First-principles data

[PBEsol on HSE06 geometries] monoclinic HfO2 (P21/c, #14), Os at the Hf position, q = +1, S = 3/2, approximately C1 symmetry: net spin on all the Hf atoms = 0.09 electrons, net spin on all the O atoms = 0.99 electrons, net spin on all the Os atoms = 1.92 electrons